Compound, Symmetry, Case, Method, Remark, Result
NbCrSr2O6, "C2/m, #12", at 6 GPa, r2SCAN meta-GGA, not the ground state, net magnetic moment μ 0.30 Bohr magnetons per atom
AuBa2O4, "I4/mmm, #139", -, GGA-PBEsol, -, density of electronic states g(E) within roughly 0.2 eV on either side of the Fermi level 0.095 states/eV per atom